Relaxed structures from a DFT study of an ordered monolayer of the thiol C18H38S (R-SH → RS* + ½ H2, R = octadecyl) on bare β-Mo2N(001)

They can include metastable forms, forms that only their symmetry keeps from distorting, and reference structures, such as a clean host or a free molecule. Many lattices were held, and may come from another functional. Learned potentials proposed many of the starting structures, and made any amorphous part.

A slab (18 C, 37 H, 8 Mo, 4 N and 1 S atoms), relaxed in rev-vdW-DF2 with the first 6 atoms held:
68
Lattice="3.0036 -3.0036 0 3.0036 3.0036 0 0 0 48" pbc="T T F"
Mo 3.004 0 1
N 1.502 -1.502 1.11
Mo 0 0 1.221
Mo 1.502 1.502 2.975
N 3.004 0 3.085
Mo 1.502 -1.502 3.196
N 4.508 -1.498 5.118
Mo 0.002 -0.002 5.187
Mo 2.97 -0.036 5.241
Mo 1.527 -1.493 6.947
Mo 1.32 1.28 7.165
N 2.816 2.817 7.292
S 2.645 -0.247 8.799
H 3.673 2.269 10.08
C 1.734 -0.693 10.36
H 2.053 -1.714 10.633
H 1.726 1.32 11.127
C 1.977 0.302 11.486
H 3.051 0.317 11.746
H 0.072 -0.018 12.461
C 1.145 -0.02 12.731
H 1.371 -1.052 13.066
H 4.175 -1.022 13.553
C 1.376 0.947 13.892
H 2.445 0.927 14.178
H 2.452 -2.33 14.832
C 3.521 -2.364 15.118
H 0.709 -0.401 15.446
H 3.585 -0.373 15.963
C 3.758 -1.416 16.294
H 1.819 1.539 16.593
H 1.812 -1.65 17.206
C 2.876 -1.711 17.506
H 3.039 -2.758 17.83
H 2.976 0.274 18.361
C 3.119 -0.775 18.69
H 4.177 -0.85 19.005
H 1.154 -0.968 19.572
C 2.212 -1.052 19.889
H 2.347 -2.102 20.214
H 2.34 0.93 20.747
C 2.458 -0.121 21.076
H 3.511 -0.218 21.404
H 0.48 -0.276 21.937
C 1.533 -0.381 22.264
H 1.643 -1.434 22.59
H 1.674 1.596 23.131
C 1.783 0.543 23.456
H 2.835 0.436 23.786
H 2.806 -2.615 24.311
C 0.854 0.282 24.641
H 0.964 -0.771 24.965
H 3.994 -0.745 25.511
C 4.105 -1.798 25.835
H 2.152 1.1 26.166
H 2.122 -1.964 26.684
C 3.173 -2.063 27.017
H 0.285 -0.112 27.341
H 3.284 -0.088 27.892
C 3.41 -1.14 28.212
H 4.462 -1.231 28.542
H 1.432 -1.342 29.052
C 2.481 -1.423 29.393
H 2.614 -2.472 29.714
H 2.546 0.559 30.311
C 2.696 -0.497 30.59
H 3.718 -0.592 30.992
H 1.993 -0.73 31.406

A slab (18 C, 37 H, 8 Mo, 4 N and 1 S atoms), relaxed in rev-vdW-DF2 with the first 6 atoms held:
68
Lattice="3.0036 -3.0036 0 3.0036 3.0036 0 0 0 48" pbc="T T F"
Mo 3.004 0 1
N 1.502 -1.502 1.11
Mo 0 0 1.221
Mo 1.502 1.502 2.975
N 3.004 0 3.085
Mo 1.502 -1.502 3.196
N 1.52 1.508 5.059
Mo 3.012 -2.978 5.176
Mo 3.064 0.019 5.281
Mo 4.432 1.451 7.029
Mo 1.658 1.442 7.119
N 3.03 -2.908 7.284
S 3.101 0.703 9.049
H 0.161 0.001 9.847
C 3.018 2.03 10.342
H 4.986 -1.007 10.724
H 2.042 -1.07 11.066
C 4.023 1.802 11.464
H 3.95 0.756 11.816
H 0.824 0.791 12.301
C 0.783 -0.259 12.647
H 2.757 2.593 13.026
H 2.8 -0.266 13.433
C 1.771 -0.457 13.796
H 1.755 -1.517 14.112
H 4.497 -1.51 14.691
C 1.486 0.433 15.006
H 0.459 0.232 15.368
H 3.499 0.444 15.8
C 2.471 0.242 16.159
H 2.463 -0.819 16.472
H 2.196 2.19 17.058
C 2.177 1.128 17.369
H 1.144 0.935 17.718
H 4.182 1.099 18.181
C 3.146 0.925 18.533
H 3.111 -0.133 18.856
H 2.928 2.889 19.412
C 2.865 1.831 19.731
H 1.82 1.679 20.065
H 1.852 -1.282 20.571
C 3.808 1.603 20.911
H 3.718 0.553 21.251
H 0.673 0.585 21.757
C 0.552 -0.463 22.091
H 2.5 2.448 22.413
H 2.523 -0.655 22.962
C 1.467 -0.719 23.288
H 4.326 1.244 23.64
H 1.409 1.282 24.106
C 1.241 0.244 24.453
H 3.184 -2.805 24.765
H 3.195 -0.003 25.349
C 2.134 -0.033 25.662
H 1.954 -1.067 26.019
H 2.112 1.976 26.463
C 1.921 0.944 26.818
H 3.86 -2.082 27.121
H 3.863 0.691 27.738
C 2.798 0.662 28.038
H 2.611 -0.371 28.39
H 2.753 2.669 28.83
C 2.568 1.639 29.191
H 4.506 -1.394 29.481
H 4.509 1.418 30.172
C 3.435 1.369 30.42
H 3.237 0.366 30.835
H 3.241 2.106 31.216

A slab (18 C, 37 H, 8 Mo, 4 N and 1 S atoms), relaxed in rev-vdW-DF2 with the first 6 atoms held:
68
Lattice="3.0036 -3.0036 0 3.0036 3.0036 0 0 0 48" pbc="T T F"
Mo 3.004 0 1
N 1.502 -1.502 1.11
Mo 0 0 1.221
Mo 1.502 1.502 2.975
N 3.004 0 3.085
Mo 1.502 -1.502 3.196
N 1.506 1.504 5.117
Mo 3.001 -3 5.19
Mo 2.966 -0.035 5.244
Mo 1.51 -1.474 6.952
Mo 4.281 -1.678 7.163
N 2.819 2.818 7.295
S 2.764 -0.379 8.814
H 5.325 0.609 10.05
C 2.351 -1.336 10.356
H 1.329 -1.041 10.649
H 4.37 -1.337 11.111
C 3.351 -1.106 11.48
H 3.354 -0.037 11.763
H 0.056 -0.031 12.42
C 3.041 -1.966 12.709
H 2.005 -1.762 13.045
H 2.035 1.075 13.544
C 4 -1.739 13.878
H 3.966 -0.673 14.174
H 0.758 -0.673 14.813
C 0.689 0.394 15.097
H 2.641 -2.445 15.404
H 2.657 0.495 16.004
C 1.601 0.665 16.294
H 4.533 -1.268 16.565
H 1.393 -1.254 17.286
C 1.264 -0.179 17.523
H 0.189 -0.049 17.759
H 3.158 0.001 18.573
C 2.082 0.182 18.763
H 1.984 1.271 18.942
H 1.819 -1.644 19.915
C 1.64 -0.556 20.027
H 0.544 -0.439 20.131
H 3.386 -0.258 21.293
C 2.3 -0.041 21.306
H 2.212 1.063 21.322
H 0.57 -0.444 22.514
C 1.665 -0.588 22.585
H 1.824 -1.682 22.655
H 2.1 1.192 23.716
C 2.155 0.097 23.862
H 3.226 -0.133 24.032
H 0.266 -0.099 24.877
C 1.338 -0.268 25.101
H 1.436 -1.35 25.313
H 1.656 1.616 26.102
C 1.707 0.538 26.347
H 2.761 0.338 26.623
H 2.75 -2.579 27.242
C 0.799 0.257 27.544
H 0.868 -0.813 27.817
H 4.042 -0.818 28.491
C 4.108 -1.887 28.771
H 2.153 0.95 29.086
H 2.128 -2.011 29.617
C 3.173 -2.159 29.949
H 0.247 -0.22 30.234
H 3.342 -0.214 30.929
C 3.442 -1.285 31.173
H 4.461 -1.443 31.562
H 2.735 -1.51 31.988

A slab (36 C, 74 H, 24 Mo, 12 N and 2 S atoms), relaxed in rev-vdW-DF2 with the first 18 atoms held:
148
Lattice="-3.0036 9.0108 0 -6.0072 0 0 0 0 48" pbc="T T F"
Mo -3.004 0 1
Mo -6.007 3.004 1
Mo -3.004 6.007 1
N -1.502 1.502 1.11
N -4.505 4.505 1.11
N -7.509 7.509 1.11
Mo 0 0 1.221
Mo -3.004 3.004 1.221
Mo -6.007 6.007 1.221
Mo -4.505 1.502 2.975
Mo -1.502 4.505 2.975
Mo -4.505 7.509 2.975
N -3.004 0 3.085
N -6.007 3.004 3.085
N -3.004 6.007 3.085
Mo -1.502 1.502 3.196
Mo -4.505 4.505 3.196
Mo -7.509 7.509 3.196
N -4.507 7.488 5.049
N -4.529 1.481 5.133
N -1.527 4.5 5.094
Mo -3.022 8.987 5.098
Mo -5.986 6.018 5.196
Mo -6.001 3.011 5.276
Mo -3.016 2.979 5.251
Mo -2.992 6.008 5.277
Mo -6.044 8.981 5.256
Mo -1.502 1.465 7.034
Mo -4.531 4.452 7.002
Mo -7.479 7.578 7.008
Mo -7.372 4.526 7.114
Mo -4.588 7.582 7.085
N -5.97 0.022 7.177
Mo -4.325 1.63 7.178
N -5.953 6.032 7.328
N -2.876 3.129 7.38
S -5.875 3.04 8.65
S -6.096 8.98 8.654
H -4.937 5.413 9.926
H -3.619 4.317 10.339
C -3.321 0.083 10.513
H -2.682 2.134 10.511
C -5.592 3.429 10.45
C -4.647 4.608 10.628
H -4.405 0.234 10.659
H -5.225 2.512 10.941
H -6.59 3.662 10.85
H -6.05 8.107 10.923
H -1.42 0.983 10.963
C -2.494 1.215 11.101
H -3.912 7.108 11.487
C -4.676 5.16 12.053
H -2.679 6.009 12.112
H -5.71 5.484 12.288
C -3.726 6.339 12.264
H -2.09 3.539 12.406
C -2.775 1.506 12.584
H -3.849 1.739 12.72
H -4.439 4.361 12.782
H -0.854 2.414 12.975
C -1.925 2.677 13.082
H -2.577 0.603 13.195
H -3.114 8.923 13.175
C -3.884 6.955 13.652
H -4.936 7.283 13.782
H -7.908 7.812 13.826
C -2.956 8.133 13.936
H -7.435 5.135 14.123
H -3.722 6.172 14.42
C -2.175 3.146 14.515
H -3.237 3.435 14.636
H -6.222 4.028 14.766
H -5.417 1.687 14.929
C -7.282 4.334 14.872
H -2.002 2.315 15.226
C -3.176 8.712 15.333
H -1.232 0.014 15.433
H -4.213 0.571 15.584
C -5.273 0.881 15.676
H -6.723 6.881 15.797
H -3.032 7.911 16.085
C -7.499 4.915 16.268
H -2.547 5.237 16.375
H -5.52 5.773 16.463
C -6.575 6.098 16.567
H -4.762 3.423 16.69
H -7.346 4.126 17.029
C -5.523 1.435 17.078
H -6.585 1.742 17.167
H -3.562 2.307 17.351
C -4.623 2.616 17.436
H -6.001 8.673 17.49
H -5.383 0.626 17.822
C -6.784 6.706 17.953
H -7.838 7.034 18.055
H -4.802 7.56 18.157
C -5.857 7.886 18.256
H -4.106 5.157 18.427
H -6.639 5.922 18.723
C -4.875 3.176 18.836
H -5.935 3.487 18.924
H -2.909 4.042 19.093
H -2.287 1.442 19.212
C -3.968 4.357 19.181
H -4.735 2.372 19.585
C -6.077 8.481 19.647
H -7.133 8.807 19.742
H -1.096 0.322 19.882
C -2.152 0.646 19.971
H -3.422 6.904 20.154
H -5.94 7.689 20.409
C -4.209 4.931 20.576
H -5.266 5.252 20.665
H -2.234 5.781 20.823
C -3.29 6.106 20.911
H -1.598 3.203 20.956
H -4.074 4.132 21.331
C -2.388 1.228 21.366
H -3.444 1.553 21.452
H -6.42 2.075 21.623
C -1.469 2.4 21.709
H -8.73 8.654 21.891
H -2.26 0.428 22.121
C -3.526 6.686 22.305
H -4.581 7.017 22.39
H -7.553 7.522 22.562
C -8.608 7.853 22.646
H -6.916 4.947 22.71
C -1.709 2.973 23.107
H -3.402 5.886 23.06
H -2.763 3.304 23.192
H -5.736 3.809 23.368
C -6.79 4.138 23.457
H -5.016 1.404 23.635
H -1.584 2.17 23.858
C -2.838 8.434 24.041
H -3.891 8.766 24.12
H -3.852 0.267 24.349
C -4.907 0.588 24.369
H -6.192 6.685 24.481
H -2.716 7.635 24.795
C -7.024 4.702 24.858
H -2.068 5.038 24.944
H -5.03 5.532 25.171
C -6.084 5.858 25.202
H -5.111 1.006 25.368
H -6.903 3.891 25.6
H -6.281 6.26 26.207

A slab (36 C, 74 H, 24 Mo, 12 N and 2 S atoms), relaxed in rev-vdW-DF2 with the first 18 atoms held:
148
Lattice="-3.0036 9.0108 0 -6.0072 0 0 0 0 48" pbc="T T F"
Mo -3.004 0 1
Mo -6.007 3.004 1
Mo -3.004 6.007 1
N -1.502 1.502 1.111
N -4.505 4.505 1.111
N -7.509 7.509 1.111
Mo 0 0 1.221
Mo -3.004 3.004 1.221
Mo -6.007 6.007 1.221
Mo -4.505 1.502 2.975
Mo -1.502 4.505 2.975
Mo -4.505 7.509 2.975
N -3.004 0 3.085
N -6.007 3.004 3.085
N -3.004 6.007 3.085
Mo -1.502 1.502 3.196
Mo -4.505 4.505 3.196
Mo -7.509 7.509 3.196
N -7.509 4.518 5.049
N -4.477 1.505 5.148
Mo -3 3.034 5.085
N -4.485 7.512 5.088
Mo -5.975 0.012 5.248
Mo -6.053 5.991 5.194
Mo -5.984 2.999 5.258
Mo -3.003 6.008 5.273
Mo -6.004 8.98 5.307
Mo -1.48 1.576 6.976
Mo -4.533 4.419 7
Mo -7.452 7.577 7.038
Mo -7.403 4.443 7.086
Mo -4.513 7.399 7.074
Mo -4.665 1.337 7.219
N -3.048 2.968 7.165
N -6.032 6.003 7.343
N -3.171 8.896 7.393
S -6.007 3.044 8.628
S -6.701 8.872 9.058
H -5.977 0.011 9.853
H -2.293 6.581 10.07
C -8.04 8.709 10.333
C -5.834 3.547 10.421
H -5.488 4.591 10.36
H -1.956 3.825 10.593
H -1.622 1.345 10.835
H -5.024 2.927 10.839
C -8.181 7.303 10.903
H -4.795 0.424 11.128
C -7.13 3.429 11.207
H -4.298 7.47 11.249
H -7.258 7.015 11.442
C -1.44 2.017 11.695
H -3.642 5.077 11.749
C -3.388 7.226 11.835
H -3.548 2.289 12.088
H -7.053 4.102 12.082
H -0.553 1.616 12.225
C -3.575 5.87 12.517
H -5.992 8.857 12.499
C -2.639 1.981 12.64
H -3.308 8.011 12.611
H -5.709 6.06 12.809
H -2.676 5.634 13.119
C -2.873 0.617 13.285
H -2.502 2.739 13.436
H -5.1 3.674 13.368
C -4.812 5.822 13.416
H -4.992 0.873 13.642
H -1.97 0.328 13.858
C -5.021 4.482 14.121
H -7.425 7.468 14.116
C -4.085 0.593 14.215
H -4.743 6.627 14.174
H -7.148 4.733 14.431
H -4.122 4.241 14.723
H -6.6 2.321 14.912
C -7.316 8.253 14.889
H -3.968 1.376 14.989
C -6.254 4.455 15.024
H -3.43 8.505 15.23
H -6.413 7.979 15.47
C -6.496 3.101 15.691
H -2.86 6.096 15.722
H -6.158 5.238 15.801
C -8.533 8.233 15.811
H -2.612 3.359 16.014
H -5.6 2.819 16.279
H -2.063 0.942 16.485
C -2.753 6.884 16.492
H -5.421 0.01 16.582
C -1.716 3.076 16.602
H -4.874 7.138 16.828
H -7.858 6.613 17.075
C -1.957 1.72 17.265
H -4.31 4.728 17.325
H -1.611 3.855 17.382
C -3.972 6.865 17.412
H -4.081 1.975 17.592
H -1.061 1.437 17.852
C -4.204 5.518 18.094
H -6.533 8.57 18.071
C -3.183 1.695 18.178
H -3.865 7.654 18.181
H -6.323 5.783 18.425
H -3.303 5.246 18.68
C -3.42 0.341 18.848
H -5.769 3.368 18.917
H -3.078 2.476 18.956
C -5.425 5.504 19.01
H -5.543 0.591 19.181
H -2.521 0.061 19.431
C -5.666 4.156 19.688
H -7.997 7.195 19.695
C -4.642 0.322 19.766
H -5.314 6.29 19.782
H -1.783 4.41 20.007
H -4.77 3.881 20.279
H -4.535 1.114 20.532
H -1.24 2.008 20.512
C -7.878 7.988 20.458
C -6.893 4.141 20.598
H -3.986 8.258 20.803
H -6.974 7.716 21.037
C -1.118 2.794 21.282
H -6.792 4.931 21.366
H -3.434 5.853 21.357
C -3.083 7.991 21.387
H -3.232 3.066 21.655
H -6.218 2.516 21.852
H -2.676 0.65 22.102
C -3.329 6.663 22.104
H -2.964 8.794 22.139
C -2.324 2.778 22.22
H -5.448 6.959 22.393
H -2.439 6.401 22.711
C -2.555 1.421 22.886
H -2.195 3.554 22.998
H -4.956 4.536 22.972
C -4.567 6.684 23.003
H -4.69 1.657 23.275
H -1.648 1.137 23.45
C -4.83 5.352 23.704
C -3.765 1.398 23.818
H -4.459 7.487 23.755
H -3.911 0.403 24.268
H -5.741 5.392 24.322
H -3.99 5.076 24.362
H -3.652 2.126 24.638

A slab (36 C, 74 H, 24 Mo, 12 N and 2 S atoms), relaxed in rev-vdW-DF2 with the first 18 atoms held:
148
Lattice="-3.0036 9.0108 0 -6.0072 0 0 0 0 48" pbc="T T F"
Mo -3.004 0 1
Mo -6.007 3.004 1
Mo -3.004 6.007 1
N -1.502 1.502 1.111
N -4.505 4.505 1.111
N -7.509 7.509 1.111
Mo 0 0 1.221
Mo -3.004 3.004 1.221
Mo -6.007 6.007 1.221
Mo -4.505 1.502 2.975
Mo -1.502 4.505 2.975
Mo -4.505 7.509 2.975
N -3.004 0 3.085
N -6.007 3.004 3.085
N -3.004 6.007 3.085
Mo -1.502 1.502 3.196
Mo -4.505 4.505 3.196
Mo -7.509 7.509 3.196
N -4.513 1.5 5.062
N -1.506 4.493 5.094
N -4.521 7.519 5.063
Mo -3.005 9.007 5.078
Mo -3.021 2.958 5.237
Mo -5.991 6.014 5.212
Mo -6.07 2.976 5.295
Mo -3.004 6.001 5.272
Mo -6.039 9.001 5.291
Mo -4.434 4.561 7.026
Mo -7.538 7.485 6.992
Mo -1.401 1.539 7.063
Mo -4.559 1.608 7.134
Mo -1.616 4.565 7.115
Mo -4.522 7.403 7.093
N -2.997 8.965 7.14
N -6.055 5.964 7.349
N -2.988 2.967 7.381
S -3.172 5.985 8.721
S -6.014 2.111 9.13
H -2.974 8.743 9.597
C -5.848 0.624 10.229
H -3.691 0.733 10.223
H -5.026 5.851 10.214
H -3.686 3.619 10.283
C -3.946 5.759 10.414
H -0.681 0.667 10.942
H -7.268 7.448 10.941
C -4.509 0.587 10.957
C -3.593 4.42 11.04
H -7.427 4.521 10.969
H -3.62 6.611 11.032
H -4.447 1.426 11.673
H -1.997 2.221 11.699
C -2.224 4.369 11.715
C -7.303 8.267 11.688
H -4.367 4.204 11.801
H -5.159 8.431 11.895
H -8.178 8.059 12.336
C -2.008 3.041 12.442
H -2.149 5.201 12.441
H -5.799 6.081 12.539
C -6.035 8.233 12.542
H -5.87 3.181 12.64
H -2.881 2.846 13.097
H -3.062 0.049 13.278
H -0.484 0.846 13.299
C -6.746 2.996 13.289
C -5.832 6.906 13.275
H -3.69 7.108 13.514
H -6.715 6.704 13.912
C -6.552 1.674 14.031
H -6.768 3.828 14.021
H -4.266 4.726 14.066
C -4.573 6.869 14.14
H -4.419 1.896 14.316
H -1.441 1.466 14.647
C -4.344 5.524 14.829
C -5.313 1.652 14.924
H -4.626 7.671 14.901
H -8.014 8.522 14.866
H -2.213 5.76 15.114
H -5.234 5.27 15.438
C -5.092 0.312 15.625
H -2.76 3.358 15.614
H -5.39 2.458 15.68
C -3.102 5.494 15.719
H -2.964 0.547 15.927
H -5.989 0.064 16.227
C -2.864 4.141 16.39
H -6.542 7.158 16.44
C -3.859 0.287 16.526
H -3.186 6.28 16.494
H -6.748 4.395 16.714
H -3.76 3.863 16.979
H -1.293 1.985 17.21
C -6.635 7.949 17.209
H -3.947 1.079 17.294
C -1.639 4.121 17.302
H -4.51 8.191 17.526
H -7.534 7.686 17.802
C -1.401 2.773 17.981
H -5.069 5.784 18.02
H -1.743 4.908 18.074
C -5.407 7.922 18.117
H -5.287 3.036 18.31
H -2.3 2.497 18.568
H -5.845 0.622 18.808
C -5.176 6.57 18.792
C -6.186 2.759 18.897
H -5.503 8.708 18.89
H -3.054 6.825 19.126
H -6.077 6.296 19.377
C -5.947 1.412 19.577
H -3.596 4.417 19.633
H -6.295 3.547 19.667
C -3.955 6.552 19.711
H -3.822 1.66 19.899
H -0.837 1.139 20.168
C -3.719 5.207 20.398
H -7.38 8.27 20.406
C -4.721 1.394 20.49
H -4.064 7.342 20.478
H -7.613 5.492 20.747
H -4.622 4.929 20.976
C -4.495 0.047 21.175
H -4.821 2.186 21.256
H -2.132 3.079 21.281
C -2.507 5.213 21.329
H -2.38 0.312 21.551
H -8.408 8.785 21.745
C -2.251 3.881 22.035
H -5.955 6.908 21.993
C -3.29 0.027 22.115
H -2.634 6.009 22.086
H -6.144 4.198 22.342
H -3.142 3.604 22.633
C -6.069 7.678 22.778
H -3.418 0.803 22.894
H -0.608 1.764 22.898
C -7.027 3.908 22.943
H -3.933 7.901 23.165
H -6.978 7.398 23.344
C -6.755 2.572 23.635
H -7.149 4.703 23.701
C -4.858 7.645 23.708
H -4.718 6.647 24.154
H -1.59 2.282 24.285
H -5.849 2.616 24.26
H -4.966 8.37 24.532
